Calculated properties

Within HSE06, ordered Ge₀.₅Si₀.₅P [P3m1] is found to have a theoretical smallest direct gap of 1.847 eV.

3R-MoSSe [R3m] was studied in LDA, where its theoretical smallest direct gap equals 1.672 eV.

Within HSE06@PBE, In2GaAlO6 [P-6m2] is found to have a theoretical band gap of 3.15 eV.

Experiment gives LiCl (rock salt, Fm-3m) a band gap of 9.4 eV (mostly low-temperature values). Within r²SCAN+D4, LiCl [I4/mmm] is found to have a theoretical band gap of 6.44 eV.